{"compound": "the gas-phase dissociative ionization e⁻ + GaMe2(O2CH) → GaMe(O2CH)⁺ + CH3 + 2 e⁻", "method": "ωB97M-V//ωB97X-D3(BJ)", "remark": "not checked against measurements", "thermochemical reaction threshold ΔE(0 K) [eV]": 10.00}
{"compound": "gas-phase dissociative electron attachment e⁻ + SiH2(NHtBu) → SiH(NHtBu) + H⁻", "method": "PBE0-D3(BJ)//ωB97X-D3(BJ)", "remark": "not checked against measurements", "thermochemical reaction threshold ΔE(0 K) [eV]": 1.62}
{"compound": "gas-phase ion-pair production with cation rearrangement (e⁻ + Sc(SiH3)Cl2 → Sc(SiH3)Cl⁺ + Cl⁻ + e⁻)", "method": "CCSD(T)//ωB97X-D3(BJ)", "remark": "not checked against measurements", "thermochemical reaction threshold ΔE(0 K) [eV]": 8.40}
{"compound": "the gas-phase ion-pair formation e⁻ + SiCpH2 → SiCpH⁺ + H⁻ + e⁻", "method": "ωB97M-V//ωB97X-D3(BJ)", "remark": "not checked against measurements", "thermochemical reaction threshold ΔE(0 K) [eV]": 8.69}
{"compound": "the gas-phase ion-pair formation e⁻ + Ni(MeCp)H → NiH⁺ + MeCp⁻ + e⁻", "method": "PBE0-D3(BJ)//ωB97X-D3(BJ)", "remark": "not checked against measurements", "thermochemical reaction threshold ΔE(0 K) [eV]": 9.69}
{"compound": "the gas-phase dissociative ionization e⁻ + IrF5 → IrF4 + F⁺ + 2 e⁻", "method": "CCSD(T)//ωB97X-D3(BJ)", "remark": "not checked against measurements; includes a large, rough spin-orbit shift", "thermochemical reaction threshold ΔE(0 K) [eV]": 19.17}
{"compound": "dissociative electron ionisation of an isolated InCl2(NC4H8) molecule into InCl2⁺, neutral NC4H8 and 2 outgoing electrons", "system": "ligand: pyrrolidino", "method": "ωB97M-V//ωB97X-D3(BJ)", "remark": "not checked against measurements", "thermochemical reaction threshold ΔE(0 K) [eV]": 10.41}
{"compound": "gas-phase dissociative ionization e⁻ + AlH(NEtMe2) → Al(NEtMe2) + H⁺ + 2 e⁻", "method": "ωB97M-V//ωB97X-D3(BJ)", "remark": "not checked against measurements", "thermochemical reaction threshold ΔE(0 K) [eV]": 16.68}
{"compound": "gas-phase dissociative ionization e⁻ + GaCl2(OSiMe3) → GaCl2 + OSiMe3⁺ (rearranged) + 2 e⁻", "method": "r²SCAN-D4//ωB97X-D3(BJ)", "remark": "not checked against measurements", "thermochemical reaction threshold ΔE(0 K) [eV]": 10.35}
{"compound": "process e⁻ + TeH(CF3) → TeH + CF3⁻ (dissociative attachment, gas phase)", "method": "B2GP-PLYP-D3(BJ)//ωB97X-D3(BJ)", "remark": "not checked against measurements", "thermochemical reaction threshold ΔE(0 K) [eV]": 0.42}
{"compound": "Cl atom elimination from GeCl2(CO) upon gas-phase electron capture to leave the GeCl(CO)⁻ anion", "method": "PBE0-D3(BJ)//ωB97X-D3(BJ)", "remark": "not checked against measurements", "thermochemical reaction threshold ΔE(0 K) [eV]": 2.09}
{"compound": "gas-phase dissociative ionization e⁻ + InMe2(iPr) → InMe(iPr)⁺ + CH3 + 2 e⁻", "method": "PBE0-D3(BJ)//ωB97X-D3(BJ)", "remark": "not checked against measurements", "thermochemical reaction threshold ΔE(0 K) [eV]": 8.22}
{"compound": "gas-phase ion-pair formation e⁻ + GeH3(iBu) → GeH2(iBu)⁺ + H⁻ + e⁻", "method": "PBE0-D3(BJ)//ωB97X-D3(BJ)", "remark": "not checked against measurements", "thermochemical reaction threshold ΔE(0 K) [eV]": 9.71}
{"compound": "gas-phase dissociative ionization e⁻ + AlBr3(PMe3) → AlBr2(PMe3) + Br⁺ + 2 e⁻", "method": "PBE0-D3(BJ)//ωB97X-D3(BJ)", "remark": "not checked against measurements", "thermochemical reaction threshold ΔE(0 K) [eV]": 16.19}
{"compound": "gas-phase dissociative electron attachment e⁻ + Si(vinyl)F2 → SiF2 + C2H3⁻", "method": "CCSD(T)//ωB97X-D3(BJ)", "remark": "not checked against measurements", "thermochemical reaction threshold ΔE(0 K) [eV]": 1.39}
{"compound": "fragmentation of a free BI molecule into the B⁻ anion and atomic iodine upon electron capture", "method": "B2GP-PLYP-D3(BJ)//ωB97X-D3(BJ)", "remark": "not checked against measurements", "thermochemical reaction threshold ΔE(0 K) [eV]": 3.09}
{"compound": "the gas-phase dissociative electron attachment e⁻ + TeCl(SH) → TeCl + SH⁻", "method": "ωB97M-V//ωB97X-D3(BJ)", "remark": "not checked against measurements", "thermochemical reaction threshold ΔE(0 K) [eV]": -0.08}
{"compound": "Cl atom elimination from SiHFClBr upon gas-phase electron capture to leave the SiHFBr⁻ anion", "method": "ωB97M-V//ωB97X-D3(BJ)", "remark": "not checked against measurements", "thermochemical reaction threshold ΔE(0 K) [eV]": 2.58}
{"compound": "the gas-phase dissociative ionization e⁻ + BHF2 → BHF + F⁺ + 2 e⁻", "method": "CCSD(T)//ωB97X-D3(BJ)", "remark": "not checked against measurements", "thermochemical reaction threshold ΔE(0 K) [eV]": 24.74}
{"compound": "gas-phase electron-impact dissociative ionization GeH3(SiH3) + e⁻ → H⁺ + GeH2(SiH3) + 2e⁻", "method": "r²SCAN-D4//ωB97X-D3(BJ)", "remark": "not checked against measurements", "thermochemical reaction threshold ΔE(0 K) [eV]": 16.96}
{"compound": "F atom elimination from OsF6 upon gas-phase electron capture to leave the OsF5⁻ anion", "method": "r²SCAN-D4//ωB97X-D3(BJ)", "remark": "not checked against measurements", "thermochemical reaction threshold ΔE(0 K) [eV]": 0.22}
{"compound": "process e⁻ + Rh(CO)(PF3) → Rh(CO) + PF3⁻ (dissociative attachment, gas phase)", "method": "B2GP-PLYP-D3(BJ)//ωB97X-D3(BJ)", "remark": "not checked against measurements", "thermochemical reaction threshold ΔE(0 K) [eV]": 1.98}
{"compound": "the gas-phase dissociative ionization e⁻ + MoCl4(NCMe) → MoCl3(NCMe) + Cl⁺ + 2 e⁻", "system": "NCMe: acetonitrile", "method": "ωB97M-V//ωB97X-D3(BJ)", "remark": "not checked against measurements", "thermochemical reaction threshold ΔE(0 K) [eV]": 16.34}
{"compound": "gas-phase dissociative electron attachment e⁻ + HNsBu2 → CH3CHNHCH(CH3)CH2CH3 + C2H5⁻", "system": "parent molecule: di-sec-butylamine", "method": "ωB97M-V//ωB97X-D3(BJ)", "remark": "not checked against measurements", "thermochemical reaction threshold ΔE(0 K) [eV]": 3.57}
{"compound": "the gas-phase dissociative electron attachment e⁻ + AlCpCl → AlCp + Cl⁻", "method": "ωB97M-V//ωB97X-D3(BJ)", "remark": "not checked against measurements", "thermochemical reaction threshold ΔE(0 K) [eV]": -0.93}
{"compound": "gas-phase DEA channel TeH(NCO) + e⁻ → TeH⁻ + NCO", "method": "r²SCAN-D4//ωB97X-D3(BJ)", "remark": "not checked against measurements", "thermochemical reaction threshold ΔE(0 K) [eV]": 0.32}
{"compound": "the gas-phase dissociative ionization e⁻ + Al(MeCp)Me → AlMe + MeCp⁺ + 2 e⁻", "method": "CCSD(T)//ωB97X-D3(BJ)", "remark": "not checked against measurements; a ground state's spin is unsure", "thermochemical reaction threshold ΔE(0 K) [eV]": 9.99}
{"compound": "gas-phase ion-pair formation e⁻ + In(allyl)Me2 → In(allyl)Me⁺ + CH3⁻ + e⁻", "method": "ωB97M-V//ωB97X-D3(BJ)", "remark": "not checked against measurements", "thermochemical reaction threshold ΔE(0 K) [eV]": 8.53}
{"compound": "gas-phase DEA channel Ru(CO)3(PH3) + e⁻ → Ru(CO)3⁻ + PH3", "method": "ωB97M-V//ωB97X-D3(BJ)", "remark": "not checked against measurements", "thermochemical reaction threshold ΔE(0 K) [eV]": -0.10}
{"compound": "gas-phase ion-pair formation e⁻ + dmp → (CH3)2NCH2CH2CH⁺ (rearranged) + H⁻ + e⁻", "system": "parent molecule: 3-dimethylaminopropyl radical", "method": "r²SCAN-D4//ωB97X-D3(BJ)", "remark": "not checked against measurements", "thermochemical reaction threshold ΔE(0 K) [eV]": 8.30}
{"compound": "gas-phase ion-pair formation e⁻ + CH2=NH → H2CN⁺ (rearranged) + H⁻ + e⁻", "system": "parent molecule: methanimine", "method": "ωB97M-V//ωB97X-D3(BJ)", "remark": "not checked against measurements", "thermochemical reaction threshold ΔE(0 K) [eV]": 10.32}
{"compound": "the gas-phase ion-pair formation e⁻ + ZnCl(NEt2) → Zn(NEt2)⁺ + Cl⁻ + e⁻", "method": "ωB97M-V//ωB97X-D3(BJ)", "remark": "not checked against measurements", "thermochemical reaction threshold ΔE(0 K) [eV]": 8.20}